crystal & space group & system & functional & remark & result \\
\hline
PuGa & Pm-3m, No. 221 & - & v2-sregTM & - & mean density of states in a window of roughly ±0.2 eV centred on EF 2.574 states/eV per atom; average electron speed at the Fermi level 1.626 10⁵ m/s; spin polarisation near the Fermi level 69.59 %; largest atomic spin magnetic moment 5.176 Bohr magnetons \\
Au3Pd4 & I4/mmm, No. 139 & - & r2SCAN meta-GGA & - & crystal density 14.93 g/cm3; average distance from each atom to its closest neighbor 2.759 Å; length of lattice vector a 3.345 Å; lattice constant c 20.21 Å; average distance from the Pd site to its 10 nearest neighbors 2.786 Å \\
ordered Sr0.5Ca0.5CoIn4 & Pmm2, No. 25 & - & PET-OMat-S (machine-learned potential) & - & atomic volume 23 Å3/atom \\
1T-PtS2 & - & sheared by +2.25% between the [11-20] and [0001] axes & r²SCAN+D3(BJ) & doubtful & hole eff. mass (directional harmonic avg.) 0.492 m₀ \\
K2SCl4Br2 & I4/mmm, No. 139 & - & PET-OMat-S (machine-learned potential) & without LO-TO splitting & ω_max(Γ) 326 cm-1 \\
TiMo5Ge2 & P-4m2, No. 115 & at a pressure of 12 GPa & DFT (PBEsol) & - & atomic volume 14 Å3/atom \\
In2Au4SbBi & F222 & - & HSE06 hybrid DFT & doubtful & mean density of states in a window of roughly ±0.4 eV centred on EF 0.362 states/eV per atom \\
CsAcSe2 & P63/mmc & on the lattice of CsAcTe2 & HSE06 hybrid DFT & - & elastic stiffness c33 24.62 GPa; elastic stiffness c44 4.14 GPa; Poisson's ratio (Voigt–Reuss–Hill average) 0.195; speed of sound (longitudinal, polycrystalline) 2.265 km s⁻¹; polycrystalline transverse sound velocity 1.394 km s⁻¹; θD from elastic constants 127.5 K \\
CrAl8 & I4/mmm, No. 139 & - & DFT (PBEsol) & - & mean density of states in a window of roughly ±0.2 eV centred on EF 0.532 states/eV per atom; spin polarisation near the Fermi level -1.55 %; largest atomic spin magnetic moment 2.225 Bohr magnetons \\
YNi2Pb & P6_3/mmc, No. 194 & using the YNi2Ga cell parameters & SCAN+rVV10 & - & calculated Eg 0.0 eV \\
ordered Mg0.8Zn0.2Se0.2Te0.8 & Cm, No. 8 & - & PBEsol+D4 & - & calculated Eg 1.9 eV \\
Heusler TiCu2Al & - & -2.4% equibiaxial strain in (111) & DFT (PBEsol) & - & mean density of states in a window of roughly ±0.2 eV centred on EF 0.413 states/eV per atom; average electron speed at the Fermi level 5.057 10⁵ m/s; strain energy 17.41 meV/atom; average in-plane stress (σxx + σyy)/2 (tensile > 0) -8.602 GPa \\
PdTlSe & C2/m, No. 12 & - & optB86b-vdW & - & mean density of states in a window of roughly ±0.2 eV centred on EF 0.159 states/eV per atom \\
NbVPd6 & P-6m2, No. 187 & - & r2SCAN meta-GGA & - & total magnetic moment per atom 0.2 μ_B/atom \\
YScAl4 & Pmma, No. 51 & - & DFT-LDA & doubtful: it includes the strain energy of another functional's geometry & formation energy per atom -0.5 eV per atom \\
MgNbFeAl & F-43m & on the lattice of MgNbRuAl & DFT (PBEsol) & - & total magnetic moment per atom 0.0 μ_B/atom \\